Calculated properties

monoclinic HfZrGe2O8 [Cm] by r²SCAN -> formation energy -2.7 eV/atom
hexagonal RbAlSi [P-6m2] by HSE06 -> formation energy 0.0 eV/atom